ZnSc2N (P63/mmc)
functional: DFT (r2SCAN)
K_0: 105 GPa

SnZr6Mg (P-6m2)
functional: DFT (r2SCAN)
K_0: 95 GPa

Ti4CN3 (R-3m)
functional: DFT (r2SCAN)
K_0: 288 GPa

GaCo5Y5 (Cmcm)
functional: DFT (r2SCAN)
K_0: 78 GPa